DFT results

Within SevenNet-0 (machine-learned potential), a neutral carbon vacancy in Al$_{2}$CO (aluminum monoxycarbide) (P$\bar{6}$m2) (32-atom simulation cell, with respect to the elemental phases) is found to have a formation energy of 2.96 eV.

Within DFT-PBE, a neutral nitrogen vacancy (next to 2 In and 4 Sc) in YSc$_{3}$InN$_{5}$ (Cm) (30-atom simulation cell, with respect to the elemental phases) (remark: doubtful: it includes the strain energy of another functional's geometry) is found to have a formation energy of 2.08 eV.

A neutral sodium vacancy (site 2 of 2) in Na$_{2}$Au$_{2}$PbGe (Cm) (24-atom simulation cell, with respect to the elemental phases) was studied in DFT-PBE, where its formation energy equals 1.24 eV.

A neutral arsenic vacancy (site 4 of 5) in In$_{6}$PAs$_{5}$ (P3m1) (36-atom simulation cell, with respect to the elemental phases) was studied in DFT-PBEsol, where its formation energy equals 2.41 eV.

Neutral silicon on the germanium site in ordered Sn$_{0.5}$Ge$_{0.25}$Si$_{0.25}$O$_{2}$ (P2/m) (48-atom simulation cell, with respect to the elemental phases) was studied in DFT-PBEsol, where its formation energy equals -2.61 eV.

A neutral Ge-on-Te antisite in Ge2STe (Pm) (32-atom cell, from the pure elements) was studied in PET-OMat-S (machine-learned potential), where its formation energy equals 1.18 eV.

Within WC, a neutral native arsenic interstitial in ordered AlP$_{0.75}$As$_{0.25}$ (Cm) (48-atom simulation cell, with respect to the elemental phases) (remark: doubtful: it includes the strain energy of another functional's geometry) is found to have a formation energy of 3.58 eV.

Within MACE-MPA-0 (machine-learned potential), a neutral copper interstitial defect in ordered Hf$_{0.75}$Zr$_{0.25}$O$_{2}$ (I$\bar{4}$2m) (24-atom simulation cell, with respect to the elemental phases) is found to have a formation energy of 4.38 eV.

A neutral hydrogen interstitial defect in MoTaS$_{4}$ (P$\bar{6}$m2) (24-atom simulation cell, with respect to the elemental phases) was studied in DFT (LDA) (remark: doubtful: it includes the strain energy of another functional's geometry), where its formation energy equals -0.24 eV.

A neutral monovacancy (site 2 of 2) in R8 germanium (32-atom simulation cell, with respect to the elemental phases) was studied in Tersoff (force field) (remark: doubtful: it relaxed to a cell whose proportions differ from the given one's by over 8%), where its formation energy equals 2.21 eV.

Within DFT-r2SCAN, a neutral antimony vacancy (site 1 of 2) in CdSb$_{2}$TiS$_{6}$ (R3) (30-atom simulation cell, with respect to the elemental phases) (remark: doubtful: it includes the strain energy of another functional's geometry) is found to have a formation energy of 1.97 eV.

A neutral native arsenic interstitial in ordered In$_{0.5}$Ga$_{0.5}$As (P3m1) (36-atom simulation cell, with respect to the elemental phases) was studied in DFT (LDA) (remark: doubtful: it includes the strain energy of another functional's geometry), where its formation energy equals 1.93 eV.